## Au5In [Cmmm]
DFT (r2SCAN) results
resistivity times mean free path along worst axis: 11.3 ×10⁻¹⁶ Ω m²

## ordered Ta$_{0.5}$Nb$_{0.5}$O$_{2}$ [No. 13]
DFT (r2SCAN) results
states at the Fermi level: 0.12 per eV per atom

## Cu1 Gd1 Sb2 [No. 129]
DFT (r2SCAN) results
mean Bader charge (Gd): 1.55 e
mean Bader charge (Cu): -0.10 e
mean Bader charge (Sb): -0.73 e

## Ni10 P3 Sn5 [No. 2]
DFT (r2SCAN) results
elastic constant (C45): 3.8 GPa
elastic constant (C46): -4.7 GPa
elastic constant (C56): 4.4 GPa

## Ba2 S5 Zn1 Zr1 [No. 36]
r2SCAN with spin–orbit coupling results
r2SCAN gap with the coupling: 1.23 eV

## Co2 Si1 Zr1 [No. 63]
DFT (r2SCAN) results
largest spin moment within a sphere: 1.32 μB
best other order less best altermagnet: -53 meV per magnetic atom

## Ba1 S2 Tl2 [No. 166]
r2SCAN+rVV10 results
nearest neighbours (Tl–S): 2.98 Å
nearest neighbours (Ba–S): 3.14 Å

## B2 potassium fluoride
DFT (r2SCAN) results
energy above hull: 57 meV/atom
cohesive energy: 3.74 eV/atom
density: 3.00 g/cm³
lab value: KF (Fm-3m): cohesive energy = 731 kJ/mol, or 3.79 eV per atom (heats of formation); KF (cubic, Fm-3m): density = 2.48 g/cm³ (298 K)